Calculated properties

formula; system; method; Tc at 0.05 e/atom electron doping (r2SCAN) [K]; anisotropic Tc at a doping of 0.05 electrons per atom (r2SCAN) [K]; r2SCAN electron-phonon coupling constant λ at a doping of 0.05 electrons per atom; logarithmic moment ω_log of the r2SCAN Eliashberg spectral function at a doping level of 0.05 e⁻/atom [meV]
antifluorite potassium monoxide; carriers: electrons, per-atom: 0.05; r²SCAN; 0.0; 0.0; 0.13; 20.7